Crystal, System, Functional, Remark, Result
α-cristobalite SiO2(101) with a single-silanol density of 4.9 nm⁻², "reaction O-H* + SiMe2(OMe)2 → O-SiMe2(OMe)* + MeOH (first ligand exchange), slab area 1.63 nm² per cell", transition-state theory on r²SCAN+rVV10, this method missed its lab check on barriers; a higher saddle may lie on the way, "log10 of the rate constant of crossing the barrier in s⁻¹ (from the adsorbed state, 100 °C) -2.0; log10 of the rate constant of crossing the barrier in s⁻¹ (from the adsorbed state, 200 °C) 1.0; log10 of the rate constant of crossing the barrier in s⁻¹ (from the adsorbed state, 300 °C) 2.9; log10 of the rate constant of crossing the barrier in s⁻¹ (from the adsorbed state, 400 °C) 4.3"
otherwise H-saturated Si(001)(2×1), "reaction B(CH3)3(g) → B(CH3)2* + CH3* (dissociative adsorption) at neighbouring atoms of two dimers in one row (bare Si and bare Si), periodic surface cell, 2.36 nm²", transition-state theory on HSE06-D3(BJ)//r²SCAN+rVV10, r2SCAN+rVV10 missed its lab check on barriers, "log10 of the rate constant of crossing the barrier in s⁻¹ (from the adsorbed state, 400 °C) 11.4; log10 of the rate constant of crossing the barrier in s⁻¹ (from the adsorbed state, 600 °C) 11.7; log10 of the rate constant of crossing the barrier in s⁻¹ (from the adsorbed state, 800 °C) 11.9; log10 of the rate constant of crossing the barrier in s⁻¹ (from the adsorbed state, 1000 °C) 12.1"
Ge(001) 2×1 surface without co-adsorbates, "reaction F* + H* → HF(g) (recombinative desorption) at the two atoms of one dimer (Ge-F and Ge-H), periodic surface cell, 2.56 nm²", transition-state theory on r²SCAN+rVV10, this method missed its lab check on barriers, log10 of the rate constant of crossing the barrier in s⁻¹ (300 °C) -1.2; log10 of the rate constant of crossing the barrier in s⁻¹ (400 °C) 0.9; log10 of the rate constant of crossing the barrier in s⁻¹ (500 °C) 2.5